Computed values

ZnAu2SnTe4 (space group I-42m) by r²SCAN+rVV10 → ρ_calc 7.27 g/cc, energy above the convex hull of competing phases 96 meV/atom, atomisation energy per atom 2.97 eV/atom, density of states at the Fermi level 0.10 per eV per atom
V4GaSiC2 (space group P-6m2) by r2SCAN meta-GGA → ρ_calc 5.89 g/cc, energy above the convex hull of competing phases 22 meV/atom, atomisation energy per atom 5.76 eV/atom, density of states at the Fermi level 0.41 per eV per atom
I-Cu2WS4 (space group I-42m) by r²SCAN+rVV10 → ρ_calc 4.96 g/cc, energy above the convex hull of competing phases 39 meV/atom, atomisation energy per atom 4.64 eV/atom
La3Cu3Sb4 (space group I-43d) by r²SCAN+rVV10 → ρ_calc 7.62 g/cc, energy above the convex hull of competing phases -16 meV/atom, atomisation energy per atom 4.57 eV/atom
SnTe (space group P213) by r²SCAN+rVV10 → ρ_calc 6.23 g/cc, energy above the convex hull of competing phases 36 meV/atom, atomisation energy per atom 3.23 eV/atom; vs observed: SnTe (Fm-3m): density 6.5 g/cm³, cohesive energy 568 kJ/mol (heats of formation)
Ta5Ni13Pd2 (space group I4/mmm) by r2SCAN meta-GGA → ρ_calc 12.53 g/cc, energy above the convex hull of competing phases 20 meV/atom, atomisation energy per atom 5.76 eV/atom, density of states at the Fermi level 0.37 per eV per atom
KZr4Cu2Si4P2Se2F (space group P-4m2) by r²SCAN+rVV10 → ρ_calc 5.15 g/cc, atomisation energy per atom 5.30 eV/atom, density of states at the Fermi level 0.161 per eV per atom
Ta9C10 (space group P-1) by r2SCAN meta-GGA → ρ_calc 13.22 g/cc, atomisation energy per atom 8.27 eV/atom, density of states at the Fermi level 0.177 per eV per atom
CdSn2O2(PO4)2 (space group P21/c) by r²SCAN+rVV10 → ρ_calc 5.07 g/cc, energy above the convex hull of competing phases 51 meV/atom, atomisation energy per atom 4.99 eV/atom
Ag16Cd7PdGe8S32 (space group P1) by r²SCANh → ρ_calc 4.80 g/cc, energy above the convex hull of competing phases 18 meV/atom
CuHg (space group P4/nmm) by r2SCAN meta-GGA → ρ_calc 13.24 g/cc, energy above the convex hull of competing phases 160 meV/atom, atomisation energy per atom 2.02 eV/atom, density of states at the Fermi level 0.27 per eV per atom
Ni2InSn2Sb (space group R-3m) by DFT (PBEsol) → ρ_calc 8.26 g/cc, energy above the convex hull of competing phases 43 meV/atom, density of states at the Fermi level 0.47 per eV per atom
In3Se4S (space group Cm) by r²SCAN+rVV10 → ρ_calc 5.56 g/cc, energy above the convex hull of competing phases 103 meV/atom, atomisation energy per atom 3.28 eV/atom, density of states at the Fermi level 0.37 per eV per atom
Ca2LaCd2Ge2O8(AsO4) (space group I41/acd) by r2SCAN meta-GGA → ρ_calc 5.39 g/cc, energy above the convex hull of competing phases 31 meV/atom, atomisation energy per atom 5.04 eV/atom
Si3P4 (space group I-42m) by LAK → ρ_calc 2.52 g/cc, energy above the convex hull of competing phases 29 meV/atom
Mg4Rh7As6 (space group Im-3m) by r2SCAN meta-GGA → ρ_calc 7.96 g/cc, energy above the convex hull of competing phases -72 meV/atom, atomisation energy per atom 4.36 eV/atom, density of states at the Fermi level 0.33 per eV per atom